According to HSE12, RaCoO<sub>6</sub>At [P312] has an electron band mass of 0.77 m0.